Calculated properties

compound & space group & system & theory & calculated band gap [eV] \\
\hline
LiSr2PO & P4/mmm & on the lattice of LiSr2AsO & PBEsol+D3(BJ) & 0.0 \\